First-principles data

Compound, Case, Functional, Remark, Desorption energy of the etch product [eV]
fivefold-coordinated site on the α-AlF₃ (011̄2) surface, "reaction Al(N2H4)* + 3 F* → Al vacancy + AlF3(N2H4)(g) at a top Al atom (originally bonded to 5 F), surface area of 1.92 nm² per cell", HSE06-D3(BJ)//r²SCAN+rVV10, not checked against measurements, 5.86
fluorinated α-phase Al₂O₃(0001) with 10.2 F per square nanometre, "reaction Al(CH3)2* + F* → Al vacancy + AlF(CH3)2(g) at a top Al atom (originally bonded to 3 F and 3 O), with surface reconstruction, 1.37 nm² surface cell", HSE06-D3(BJ)//r²SCAN+rVV10, "not checked against measurements; a state may be metastable; the starting site has a lower form; the surface has many rebuilt forms, and lower ones may exist", 3.27